Calculated properties

Crystal  Space group  Case  Functional  Remark  Result
tetragonal Cs₂FeGeTe₄  I4̄2m  -  r2SCAN  -  density 4.925 g/cm³; mean distance to the nearest neighbour 2.896 Å; lattice constant a 9.140 Å; lattice constant c 7.302 Å; mean distance from Cs to its 10 nearest neighbours 3.878 Å
tetragonal Ba₂Cd₂P₂O  I4/mmm  on the lattice of Ba2Sr2P2O  PBEsol  -  density of states within about 0.2 eV of the Fermi level 0.279 states/eV per atom
tetragonal CaMg₃La₂  P4/mmm  -  MACE-MPA-0 (machine-learned potential)  -  shear modulus (Hill average) 19.02 GPa; Young's modulus (Hill average) 47.64 GPa; elastic constant C11 46.58 GPa; elastic constant C12 26.28 GPa; elastic constant C13 25.26 GPa; elastic constant C33 42.22 GPa
orthorhombic InGa₂As₃  C222  on the lattice of InGa2P3  r2SCAN  -  mean distance to the nearest neighbour 2.401 Å; mean distance from the As site to its 4 nearest neighbours 2.429 Å
rhombohedral HfZrVN₂  R3m  -  r2SCAN  -  resistivity times mean free path, ρλ (along c) 8.874 10⁻¹⁶ Ω m²
rhombohedral CdHg₄SeTe₄  R3m  +3% biaxial strain in the (11-20) plane  SevenNet-l3i5 (machine-learned potential)  -  energy relative to the unstrained cell 11.28 meV/atom; mean in-plane stress, positive in tension 1.675 GPa
orthorhombic Ca₃PCl₃  Cmmm  -  r2SCAN  -  lowest optical phonon at the zone centre (negative if imaginary) 75.95 cm⁻¹; mean electronic relative permittivity 4.032; long-wavelength refractive index (mean over directions) 2.008
tetragonal WCo₃Al₂  P4/mmm  -  PET-OMat-S (machine-learned potential)  -  bulk modulus 203 GPa
tetragonal Sr₃CaBr₈  I4/mmm  +3% uniaxial strain along [001], other dimensions held  PBEsol  -  energy relative to the unstrained cell 5.590 meV/atom; uniaxial stress, positive in tension 1.833 GPa
cubic Mn₂CoSn  F4̄3m  -  PET-OMat-S (machine-learned potential)  without LO-TO splitting  highest zone-center phonon 236 cm-1
tetragonal Cd₃Pt₄In  I4/mmm  -  PBEsol  -  volume 16.8 Å³/atom
monoclinic Si₃GeC₆  Cm  -  MACE-MPA-0 (machine-learned potential)  doubtful: it relaxed to a cell whose proportions differ from the given one's by over 8%  transverse speed of sound in a polycrystal 4.351 km/s; elastic Debye temperature 673.6 K
orthorhombic CaS₃  Aea2  -2.25% biaxial strain in the (001) plane  r2SCAN  -  lowest optical phonon at the zone centre (negative if imaginary) 42.99 cm⁻¹
Li2Mg2TlGaO6  C2  -  PBEsol  -  theoretical smallest direct gap 2.050 eV
orthorhombic Rh₅Al₃  Cmmm  -  HSE06  -  bulk modulus 227 GPa
trigonal GeZr₂S₃Se₃  P3m1  -  rVV10  -  elastic constant C44 8.78 GPa; Poisson's ratio (Hill average) 0.274